Calculated properties

- Hf2VN4 (Fd-3m): r2SCAN meta-GGA energy of formation -1.41 eV/atom
- HfFe3Co4 (Im-3m): r2SCAN meta-GGA volume 12.5 Å³/atom
- hexagonal HfNbMn3Ga (20-21) (P63mc, No. 186): r2SCAN meta-GGA surface energy 2.17 J/m2
- monoclinic Li3NiPd12B2 (Cm, No. 8): r2SCAN meta-GGA energy of formation -0.30 eV/atom
- orthorhombic LiHgAs (Pnma, No. 62): r²SCAN+rVV10 bulk modulus 40 GPa
- tetragonal Zr5Co3C (P4/mmm, No. 123): r2SCAN meta-GGA density 7.12 g/cm³, energy above competing phases 63 meV/atom, cohesive energy 5.98 eV/atom, states at Fermi level 0.60 per eV per atom
- orthorhombic Co2PdS4 (Imma, No. 74), double counting: fixed, bands: pbesol, kelvin: 600: PBEsol+DMFT at 600 K with a fixed double counting magnetic ions' share of the states at the poorer edge of the gap by DMFT, taken as 0 if there is no gap or a wide band sets it 0.00 %
- Tutton's salt Rb2Ni(SO4)2·6H2O: HSE06 hybrid DFT calculated band gap 6.36 eV
- hexagonal Mn2SbAs (P-6m2, No. 187), double counting: fixed, bands: r2scan, kelvin: 600: r²SCAN+DMFT at 600 K with a fixed double counting, paramagnetic paramagnet's gap by DMFT 0.0 eV, paramagnet's largest lasting local moment along one axis by DMFT 3.30 μB, largest instantaneous local moment along one axis by DMFT 3.52 μB
- Hf2W2MoTc2Zn (P4/mmm): r2SCAN meta-GGA shear modulus 110 GPa, Young's modulus 282 GPa
- orthorhombic BaZn2AsP (Pnma, No. 62): r2SCAN meta-GGA calculated least direct gap 0.58 eV
- trigonal Hg2Cd3Se5 (P3121, No. 152): r²SCAN+rVV10 net moment 0.00 μB/atom
- tetragonal Ba4SrO5 (I4/m, No. 87): r2SCAN meta-GGA density 5.82 g/cm³, energy above competing phases 15 meV/atom, cohesive energy 5.20 eV/atom
- AlSi5B23 (Cm), (001) surface: r²SCAN+rVV10 (remark: may be polar) surface energy 2.44 J/m2
- trigonal Ca2TiF6 (P-3m1, No. 164): r²SCAN+U volume 12.7 Å³/atom
- cubic CaMo2Al20 (Fd-3m, No. 227): r2SCAN meta-GGA net moment 0.00 μB/atom
- Zn3TiO5 (P63/mmc): r2SCAN meta-GGA energy of formation -2.06 eV/atom
- trigonal OsSe6 (P-3m1, No. 164): r²SCAN+rVV10 density 5.78 g/cm³, energy above competing phases 283 meV/atom, cohesive energy 3.38 eV/atom, states at Fermi level 0.53 per eV per atom
- monoclinic La2ThFe3Co10Ni2 (C2, No. 5): r2SCAN meta-GGA energy of formation -0.01 eV/atom
- Sc3Zr3Si2P4S24Cl (P1): diffusion Monte Carlo on cohesion (with LDA's fixed nodes) cohesive energy by diffusion Monte Carlo 4.41 eV per atom
- Sr2Ga3Si4 (P21/m): r2SCAN meta-GGA energy of formation -0.33 eV/atom
- orthorhombic MgSiO3 (Fddd, No. 70): r2SCAN meta-GGA shear modulus 118 GPa, Young's modulus 288 GPa; vs lab value: MgSiO3 (perovskite, Pnma): shear modulus 184.2 GPa (298 K, Voigt-Reuss-Hill average); MgSiO3 (phase not stated): Young's modulus 90 GPa (ceramic)
- CaNiScO4 (C2/c): r²SCAN+U (remark: the magnetic order is undecided) largest atomic moment 0.86 μB, magnetisation 0.00 T, lead of parallel spins over the best other order 0.0 meV per magnetic atom
- cubic BaO (F-43m, No. 216): r2SCAN meta-GGA bulk modulus 53 GPa; vs lab value: BaO (Fm-3m): bulk modulus 68.5 GPa